Calculated properties

[PET-MAD-S 1.6 (machine-learned potential)] In6S2Te7 (C2/m): lowest optical phonon at the zone centre (negative if imaginary) = -46.02 cm⁻¹
[HSE06] PbTiAs2O8 (C2/m), using the BaTiAs2O8 cell parameters: calculated band gap = 4.26 eV
[r²SCAN+rVV10] Cr2NbTe6 (P-31m) (remark: not the ground state): net magnetic moment = 0.61 μB/atom
[PBEsol] CuAu-ordered Ga2PAs (P-4m2) (remark: doubtful: the k-mesh, or the interpolation on it, may be too coarse): mean electronic relative permittivity = 12.23